{"compound": "Hg2Zn2S3Se", "space_group": "P3m1", "method": "SevenNet-l3i5 (machine-learned potential)", "formation energy per atom [eV per atom]": -0.42}
{"compound": "BaSr3VO6", "space_group": "R-3c", "method": "PBE+U", "formation energy per atom [eV per atom]": -2.91}
{"compound": "BaLiAgGeSe4", "space_group": "I-4", "system": "+3% uniaxial strain along [001], other dimensions held", "method": "DFT-r2SCAN", "remark": "without LO-TO splitting", "maximum zone-center phonon frequency (no LO-TO splitting) [1/cm]": 300}
{"compound": "TiRuIrAl", "space_group": "P4mm", "method": "DFT-PBE", "remark": "doubtful", "Voigt–Reuss–Hill shear modulus [GPa]": 111.8, "aggregate Young's modulus Y (VRH) [GPa]": 286.8, "C11 [GPa]": 342.7, "C12 [GPa]": 163.4, "C13 [GPa]": 139.5, "C33 [GPa]": 408.5}